DFT results

KO (potassium peroxide) (No. 64), -0.75% axial strain in the [100] direction by HSE06 -> longest distance from O to its first shell of neighbours 1.492 Å, mean transverse strain 0.207 %
RuInO4 (P21/c), +1.5% biaxial strain in the (001) plane by r²SCAN -> longest distance from O to its first shell of neighbours 2.139 Å, strain normal to the (001) plane -1.316 %
PtSeO4 (Cmcm), at 2.5 GPa by HSE06 -> longest distance from O to its first shell of neighbours 2.036 Å, change in volume -2.616 %
Ga2MnSbO8 (No. 65), 10 GPa by r²SCAN -> longest distance from O to its first shell of neighbours 1.987 Å, change in volume -4.213 %